Simulation summary

tetragonal AlHg3La (I4mm, tetragonal), (001)-plane biaxial strain: +0.5% / GGA-PBEsol / density of states within about 0.2 eV of the Fermi level 0.423 states/eV per atom / energy relative to the unstrained cell 0.292 meV/atom / mean in-plane stress, positive in tension 0.420 GPa
tetragonal CuPt2Mo (P4/mmm, tetragonal) / GGA-PBEsol / density of states within about 0.2 eV of the Fermi level 0.518 states/eV per atom / mean Fermi velocity 5.410 10⁵ m/s / shear modulus (Hill average) 122.5 GPa / Young's modulus (Hill average) 316.9 GPa / elastic constant C11 466.3 GPa / elastic constant C12 117.5 GPa
tetragonal NiRuSi2 (P4mm, tetragonal) / BLYP / density of states within about 0.2 eV of the Fermi level 0.496 states/eV per atom / mean Fermi velocity 2.486 10⁵ m/s
tetragonal InAuPd2 (P4/mmm, tetragonal) / r2SCAN meta-GGA / density of states within about 0.2 eV of the Fermi level 0.173 states/eV per atom / mean Fermi velocity 6.327 10⁵ m/s / shear modulus (Hill average) 56.87 GPa / Young's modulus (Hill average) 151.9 GPa / elastic constant C11 211.6 GPa / elastic constant C12 118.4 GPa